| Formula | Space group | Functional | Net moment [μB per atom] |
|---|---|---|---|
| Ga1 In1 O2 | Pbca, orthorhombic | DFT (r2SCAN) | 0.0 |